DFT results

diamond-cubic Ge (Fd-3m), Hg on Ge's site, in its lowest form at each charge
functional: DFT-HSE06
remark: the spin is unsure; a charge isn't stable at this strain
change in defect formation energy at +2% biaxial strain in the (001) plane, most favorable orientation, charge state 0: -201 meV